DFT results

[HSE06 hybrid DFT] monoclinic Sn2SiS4 (P21/c, No. 14), (110) slab, top layer Sn, then S, from the bulk band edges: E_vac − E_CBM = 3.1 eV
[HSE06 hybrid DFT] monoclinic AgZnPO4 (P21/c, No. 14), (021) slab, top layer ZnO, then AgO2, from the bulk band edges: E_vac − E_CBM = 3.7 eV
[HSE06 hybrid DFT] BaLa2ZnS5 (I4/mcm), (102) surface, ending in La over S, from the bulk band edges: E_vac − E_CBM = 3.1 eV
[r2SCAN meta-GGA] MgBeSn2P4 (I-4), (101) surface, ending in half a plane of Mg over P, from the bulk band edges: E_vac − E_CBM = 3.5 eV
[HSE06 hybrid DFT] trigonal KLaFe(CN)6 (P-31c, No. 163), (10-11) slab, top layer a half layer of FeN2, then K, from the bulk band edges: E_vac − E_CBM = 1.5 eV
[HSE06 hybrid DFT] monoclinic BaTe2F10 (C2/c, No. 15), (40-1) slab, top layer F (out of 3 F), then TeF (out of TeF2), F (out of TeF2), 2 F (out of 3 F) and Ba, from the bulk band edges: E_vac − E_CBM = 1.7 eV
[HSE06 hybrid DFT] MgIn2Se2S2 (R-3m), (0001) surface, ending in Se over In, from the bulk band edges: E_vac − E_CBM = 4.2 eV
[r2SCAN+rVV10] tetragonal AgZn2InTe4 (I-42m, No. 121), (001) slab, top layer a half layer of Zn, then 2 Te, from the bulk band edges: E_vac − E_CBM = 4.0 eV
[HSE06 hybrid DFT] tetragonal ZnHfN2 (I41/amd, No. 141), (001) slab, top layer N, then ZnHf, from the bulk band edges: E_vac − E_CBM = 2.0 eV
[HSE06 hybrid DFT] monoclinic Mg(ClO4)2 (P21/c, No. 14), (011) slab, top layer O, then a half layer of O, Cl and 2 O, from the bulk band edges: E_vac − E_CBM = 2.7 eV
[HSE06 hybrid DFT] Li2MgBr4 (Cmmm), (110) surface, ending in half a plane of Li over 2 Br, from the bulk band edges: E_vac − E_CBM = 1.1 eV
[r2SCAN meta-GGA] Na2SrMg(PO4)2 (C2/c), (110) surface, ending in O (out of NaPO2) over O, NaPO, NaPO (out of NaPO2) and O, from the bulk band edges: E_vac − E_CBM = 1.1 eV
[r2SCAN meta-GGA] tetragonal BaGd2PdO5 (P4/mbm, No. 127), (001) slab, top layer a half layer of O, then Gd2O, from the bulk band edges: E_vac − E_CBM = 3.5 eV
[r2SCAN+rVV10] RbTbSe2 (R-3m), (0001) surface, ending in half a plane of Rb over Se, from the bulk band edges (remark: The ionisation energy lies outside the usual range, so it may be wrong; 4f levels left out): E_vac − E_CBM = -0.4 eV
[HSE06 hybrid DFT] tetragonal EuBi2O4I (P4/mmm, No. 123), (001) slab, top layer a half layer of I, then Bi, from the bulk band edges: E_vac − E_CBM = 5.0 eV
[HSE06 hybrid DFT] SrMo2O2(P2O7)2 (P21/c), (001) surface, ending in O over O, P and O, from the bulk band edges: E_vac − E_CBM = 5.1 eV
[HSE06 hybrid DFT] monoclinic BaGe(AsO4)2 (C2/m, No. 12), (100) slab, top layer O, then O and As, from the bulk band edges: E_vac − E_CBM = 4.9 eV
[HSE06 hybrid DFT] triclinic Nb2S9 (P-1, No. 2), (01-1) slab, top layer 3 S, then S, from the bulk band edges: E_vac − E_CBM = 3.5 eV
[HSE06 hybrid DFT] Ti2O(PO4)2 (P-1), (101) surface, ending in O over O, P, 2 O, OP and 2 O, from the bulk band edges: E_vac − E_CBM = 6.7 eV
[HSE06 hybrid DFT] spinel MgRh2O4 (Fd-3m, No. 227), (100) slab, top layer a half layer of Mg, then 2 O, from the bulk band edges: E_vac − E_CBM = 2.3 eV
[r2SCAN meta-GGA] tetragonal Sr3Ga2O6 (I4/mmm, No. 139), (001) slab, top layer O, then Sr, from the bulk band edges: E_vac − E_CBM = 2.5 eV
[r2SCAN meta-GGA] orthorhombic PrP3O9 (C2221, No. 20), (001) slab, top layer a half layer of O, then O and PO3, from the bulk band edges (remark: 4f levels left out): E_vac − E_CBM = 1.6 eV
[r2SCAN meta-GGA] triclinic Y3NbO7 (P-1, No. 2), (210) slab, top layer 2 O, then O, O, 2 O and O, from the bulk band edges: E_vac − E_CBM = 3.1 eV
[r2SCAN meta-GGA] PbAl2O4 (Ama2), (120) surface, ending in half a plane of O over O and Al, from the bulk band edges: E_vac − E_CBM = 2.5 eV